Calculated properties

| crystal | symmetry | theory | calculated band gap Eg [eV] |
|---|---|---|---|
| VSe2O6 | P4cc, No. 103 | DFT-HSE06 | 3.4 |
| Cu2PdSn | P4/mmm | DFT-HSE06 | 0.0 |
| Zr2NiGe2 | C2/m, No. 12 | DFT-HSE06 | 0.0 |
| InSn2Sb | I-42d, No. 122 | DFT-HSE06 | 0.0 |